ScOsB₂ (scandium osmium boride) (Pnma, orthorhombic), at the r2SCAN equilibrium geometry, lattice constants ordered b < a < c
functional: HSE06 hybrid DFT
mean Fermi velocity: 3.15 ×10⁵ m/s

IrBi₂ intermetallic (P2₁/c, monoclinic), at the r2SCAN equilibrium geometry, lattice constants ordered b < a < c
functional: r2SCAN meta-GGA
remark: without dispersion, so weakly bound layers or chains may lie too far apart
mean Fermi velocity: 4.48 ×10⁵ m/s

CaPb₃ intermetallic (Pm-3m, cubic), after r2SCAN structural relaxation
functional: r2SCAN with spin–orbit coupling
remark: the lattice has imaginary phonons at 295 K in one or more functionals
mean Fermi velocity: 7.66 ×10⁵ m/s

YPd₃S₄ (yttrium palladium sulfide) (Pm-3n, cubic), after r2SCAN structural relaxation
functional: r2SCAN with spin–orbit coupling
mean Fermi velocity: 3.42 ×10⁵ m/s

AgMo₆Te₆ (silver molybdenum telluride) (C2/m, monoclinic), r2SCAN-optimized geometry with lattice parameters b < c < a
functional: HSE06 hybrid DFT
remark: without dispersion, so weakly bound layers or chains may lie too far apart
mean Fermi velocity: 2.65 ×10⁵ m/s

LaPdSn intermetallic (Pnma, orthorhombic), at the r2SCAN equilibrium geometry, lattice constants ordered b < a < c
functional: DFT (PBEsol)
mean Fermi velocity: 3.03 ×10⁵ m/s

YZn3 (Pnma), r2SCAN structure, axes b < a < c
functional: HSE06 hybrid DFT
mean Fermi velocity: 5.81 ×10⁵ m/s

CsAuCl₃ (cesium gold chloride) (Pm-3m, cubic), after r2SCAN structural relaxation
functional: r2SCAN meta-GGA
remark: without dispersion, so weakly bound layers or chains may lie too far apart
mean Fermi velocity: 8.91 ×10⁵ m/s